Computed values

crystal	space group	system	theory	density of electronic states g(E) within roughly 0.2 eV on either side of the Fermi level [states/eV per atom]
La2PtPd(11-20) surface	R-3m	4.2 Å slab	r2SCAN+SOC	0.925